Simulation summary

SrSeO3 (P2_1/m); AFQMC on cohesion (against r2SCAN); change in cohesive energy on going from DFT to auxiliary-field QMC -0.02 eV per atom
double perovskite Pb2MgTeO6 (R-3); AFQMC on cohesion (against r2SCAN); change in cohesive energy on going from DFT to auxiliary-field QMC 0.06 eV per atom